First-principles data

bare (110) face of In0.5Ga0.5As, C atom (bonded to H and 2 C) of intact adsorbed hexafluoroacetylacetone (enol), θ = 0.69 nm⁻² | r²SCAN ΔSCF on r²SCAN+rVV10 geometries (remark: not checked against measurements; the alloy is an ordered stand-in) | C 1s core-level shift (CLS) referenced to C bonded to H and 2 C atoms in gas-phase hexafluoroacetylacetone (Hhfac) -2.63 eV | initial-state part of the C 1s shift (relative to C bonded to H and 2 C in gaseous Hhfac) -0.63 eV | final-state (screening) part of the C 1s shift (relative to C bonded to H and 2 C in gaseous Hhfac) -2.00 eV